Simulation summary

MgZnSi2O6 in #23 / PBEsol / average distance from Mg to its 4 nearest neighbors 1.933 Å
Cd2SSe in #156, (11-20) surface plane, 6.3 Å thin film / AM05 / E_vac − E_VBM 5.94 eV